DFT results

Compound & Space group & Case & Functional & Result \\
\hline
InGaVO$_{4}$ & R3m, No. 160 & - & DFT-r2SCAN & crystallographic density D$_{x}$ 5.93 g/cm3; energy above the convex hull of competing phases 149 meV/atom; energy of cohesion 5.03 eV/atom; density of states at the Fermi energy 0.09 per eV per atom \\
Hf6WO6N6 & R-3 & - & DFT-r2SCAN & average volume per atom 11.7 Å³/atom \\
CsSc$_{2}$Te$_{4}$ & P2/m, No. 10 & - & DFT-r2SCAN & magnetic moment 0.00 Bohr magnetons per atom \\
ZnAlON & R3m, No. 160 & - & DFT-r2SCAN & B$_{0}$ 181 GPa \\
Fe$_{7}$GaTe$_{8}$ & C2, No. 5 & - & DFT-r2SCAN & crystallographic density D$_{x}$ 5.70 g/cm3; energy above the convex hull of competing phases 55 meV/atom; energy of cohesion 3.47 eV/atom \\
Ta$_{2}$NbB$_{2}$ & Cmmm, No. 65 & - & DFT-r2SCAN & r.m.s. velocity on the Fermi surface 5.21 10⁵ m/s; ω$_{p}$ (E ∥ a) 5.59 eV; plasma energy along the b direction 3.72 eV; ħω_p,c 4.73 eV \\
LaMnAsO$_{6}$ & P312, No. 149 & - & r2SCAN, Reuss's bound at 300 K & B$_{R}$ (300 K, r2SCAN) 158.2 GPa \\
SrBiCoTiO$_{6}$ & P4mm, No. 99 & - & DFT-r2SCAN & average volume per atom 13.0 Å³/atom \\
Nb$_{2}$V$_{3}$Ge & P6$_{3}$/mmc, No. 194 & - & r2SCAN with the coupling to phonons & γ (r2SCAN) 24.98 mJ/(mol K²) \\
CsWO3 & Pm-3m & - & r2SCAN, for the best-conducting or the mean polarisation & ħω_p of the lowest plasmon (most conductive polarisation or polarisation average) 2.10 eV \\
Mg2SnGeN4 & Pmn21 & - & a fit to the RPA's screening (on r2SCAN's bands) & range-separation parameter μ 1.34 Å⁻¹ \\
AlSiCN & Pmn21 & (110) surface & DFT-r2SCAN & surface energy per unit area 2.47 J/m2 \\
AuAsTe & C2/c, No. 15 & temperature: 600, bands: hse06, carriers: holes, doping: 19 & perturbation theory (r2SCAN) & high-frequency dielectric constant ε$_{∞}$ used in the AMSET calculation 30.2 \\
BaThTe$_{3}$ & Cmcm, No. 63 & temperature: 300 & Boltzmann equation in PET-MAD, on a structure that the potential relaxed and DFT didn't & mean lattice thermal conductivity κ$_{L}$ at 300 K (BTE, machine learning potential) 1.76 W/mK; BTE-calculated κ$_{latt}$ in the direction of easiest heat flow at 300 K (ML interatomic potential) 2.39 W/mK; κ$_{L}$ along the lowest-κ direction at 300 K (MLIP, BTE) 0.92 W/mK; κ$_{L}$,max/κ$_{L}$,min at 300 K (MLIP, BTE) 2.61; isotropic average of κ$_{l}$ at 300 K in the absence of isotopic disorder (MLFF-based Boltzmann transport calculation) 1.78 W/mK; average fractional linewidth Γ/ω at T = 300 K from the phonon BTE with an ML potential 1.60 % \\
AuInSiTe$_{4}$ & P222, No. 16 & - & DFT-r2SCAN & lattice thermal conductivity along the a axis at 300 K from the Boltzmann transport equation with r2SCAN 1.01 W/mK; r2SCAN lattice thermal conductivity κ$_{L}$ in the b direction at 300 K from the phonon Boltzmann equation 0.90 W/mK; κ$_{L}$,c(300 K) from DFT (r2SCAN) + phonon BTE 0.74 W/mK; r2SCAN BTE mean free path Λ$_{50}$ at 50% thermal conductivity accumulation at 300 K 16.5 nm; lattice contribution to the thermal conductivity at 300 K (directional average, single isotope per element, r2SCAN + BTE) 0.90 W/mK; four-phonon scattering fraction for heat-carrying modes at 300 K from the Boltzmann transport equation with r2SCAN 24.4 % \\
PoSe2 & P-3m1 & - & optB86b-vdW & E$_{f}$ -0.12 eV/atom \\
Ca$_{2}$TaSi$_{6}$N$_{11}$ & P4bm, No. 100 & - & DFT-r2SCAN & calculated lowest direct bandgap 1.92 eV \\
Ni$_{3}$Ga$_{5}$Ge & P3m1, No. 156 & spin-orbit: if heavy & anisotropic Eliashberg theory in r2SCAN & superconducting transition temperature from anisotropic Eliashberg theory in r2SCAN, including any correction for spin-orbit coupling 0.4 K \\
Rb$_{4}$SnO$_{4}$ & P2$_{1}$2$_{1}$2$_{1}$, No. 19 & (102)-oriented surface & DFT-r2SCAN & surface energy per unit area 0.32 J/m2 \\
Mg2Hf3O8 & P4332 & (210) surface & DFT-r2SCAN & surface energy per unit area 1.38 J/m2 \\
NiIr3 & Pm-3m & - & DFT-r2SCAN & B$_{0}$ 321 GPa \\
MgRhIn$_{2}$ & Fm$\bar{3}$m, No. 225 & - & DFT-r2SCAN & hyperbolic bandwidth 0.00 eV; CIELAB chroma 9; L* value 75; a* -4; CIE b* 8; minimum plasma energy over polarizations 6.04 eV \\
ThCuPSe & P3m1, No. 156 & - & HSE06 with spin-orbit coupling & minimum direct gap minus fundamental gap from HSE06 with spin-orbit coupling 0.51 eV; spin–orbit lowering of the HSE06 gap E$_{g}$ 0.05 eV \\
MgBeGe$_{2}$As$_{4}$ & I$\bar{4}$, No. 82 & - & DFT-r2SCAN & G-modulus 39 GPa; Young modulus 99 GPa \\